Computed values

| crystal | symmetry | theory | computed band-gap energy [eV] |
|---|---|---|---|
| triclinic O6Rb2SnTe | P-1, No. 2 | HSE | 3.82 |
| CsMo2As2 | I4/mmm | r2SCAN+rVV10 | 0.00 |